DFT results

Task: estimate the rev-vdW-DF2 result for the step Rh(acac)3* → Rh(acac)2* + acac* on the (111) face of rhodium precovered by 3.2 C2H5 adsorbates per nm² (1.57 nm² cell, acac: acetylacetonate) (remark: DFT didn't follow the whole path).
Answer: TS Rh···O distance (bond cleavage) 2.22 angstrom, absolute value of the transition-state imaginary frequency, frozen slab 192 cm^-1, q_ads(TS), net Bader charge -0.99 e and ΔE_ZPE‡ for the forward reaction -0.08 eV